{"formula": "monoclinic Ga₄Al₃N₅P₂", "sg": "Cm, no. 8", "case": "neutral Ga vacancy (site 2 of 4), calculated in a cell of 28 atoms", "xc": "r²SCAN", "remark": "doubtful: the moment doesn't fit the electron count, so bands are partly filled on this k-mesh", "total spin magnetic moment of the cell [Bohr magnetons]": 2.375, "largest local magnetic moment (spin contribution) [Bohr magnetons]": 0.574}
{"formula": "trirutile Ta₂VO₆", "case": "Ru substituting for Ta, substituted fraction x = 1/8", "xc": "r²SCAN", "remark": "not the ground state", "total spin magnetic moment of the cell [Bohr magnetons]": 9, "largest local magnetic moment (spin contribution) [Bohr magnetons]": 1.914}
{"formula": "monoclinic MgAu₂F₈", "sg": "C2/m, no. 12", "case": "O substituting for F (site 1 of 3), substituted fraction x = 1/24", "xc": "r2SCAN+D4", "total spin magnetic moment of the cell [Bohr magnetons]": 1, "largest local magnetic moment (spin contribution) [Bohr magnetons]": 0.776}
{"formula": "tetragonal GaAl₂BN₄", "sg": "I4̄, no. 82", "case": "Sn substituting for Ga, substituted fraction x = 1/5", "xc": "DFT-LDA", "remark": "doubtful", "total spin magnetic moment of the cell [Bohr magnetons]": 0.000, "largest local magnetic moment (spin contribution) [Bohr magnetons]": 0.000}